When pyrrole adsorbed on β-Si3N4(0001) with 6.0 F and 6.0 NH per nm² (coverage 0.67 per nm², intact) is calculated with RPBE-D3//r2SCAN+rVV10 (remark: not checked against measurements), the adsorption energy (negative if bound) is -0.41 eV.
When complex of one oxygen vacancy and 2 hydrogen atoms near the a-Al2O3/a-InGaZnO4 interface (0.4 Å into the amorphous Al2O3 from interface 2) is calculated with HISS (remark: one site in one model; includes a wider rearrangement of the stack; an unsure charge correction; a lower structure may be missing; not checked against measurements), the energy released on binding 2 free H atoms at constant charge +2 is 5.15 eV and the Eb relative to 2 free H atoms (positive if bound), EF at the CBM of a-InGaZnO4 is 5.15 eV.
When adsorbed BH2OC(CH3)(CHC(CH3)(O)) on Rh(211) is calculated with rev-vdW-DF2 (remark: some starts fell apart, so it may be short-lived), the minimum adsorbate–surface B–Rh distance is 2.10 angstrom, the minimum adsorbate–surface H–Rh distance is 1.65 angstrom, the minimum adsorbate–surface C–Rh distance is 2.13 angstrom, the minimum adsorbate–surface O–Rh distance is 2.14 angstrom, the largest B-H bond length inside the adsorbate is 1.52 angstrom and the internal B-O bond length of the adsorbate is 1.36 angstrom.
When the gas-phase dissociative electron attachment e⁻ + SiI(NMe2)2 → Si(NMe2)2 + I⁻ is calculated with ωB97M-V//ωB97X-D3(BJ) (remark: not checked against measurements), the 0 K thermochemical threshold energy is -1.60 eV.